[HSE06 hybrid DFT] SnSi₂O₆ (space group C222): calculated smallest direct gap = 5.115 eV
[PET-OMAD-S (machine-learned potential)] YSc2AlN4 (space group I-4m2): ΔEf = -1.66 eV per atom
[DFT (PBE)] AuIn₃PAs₃ (space group Amm2): ΔEf = -0.09 eV per atom
[DFT (PBEsol)] ordered Sc₀.₅In₀.₂₅Al₀.₂₅N (space group C2/m), uniaxial [100] strain of +1.6% (remark: without LO-TO splitting): highest phonon wavenumber at q = 0 (without LO–TO splitting) = 645 cm-1